GaSe:Cd ([Cd] = 10^17.5 cm⁻³, growth temperature 600 °C, anion share 1) was studied in HSE06 defect and phase energies in mass action, where its dopant supersaturation equals 0.523 eV.